* Σ35 (513)[11-2] symmetric tilt grain boundary in fcc Cu, pulled along its normal at 0 K with the lateral lattice held, 40-site bicrystal 4.4 Å across at its narrowest with boundaries 12 Å apart, 450 eV cutoff, strain counted from the clean bicrystal's length, tension positive: PBEsol normal stress at 0% strain -0.2 GPa, normal stress at 3% strain 5.4 GPa, normal stress at 6% strain 10.0 GPa, normal stress at 9% strain 13.5 GPa, normal stress at 12% strain 16.0 GPa, normal stress at 15% strain 17.5 GPa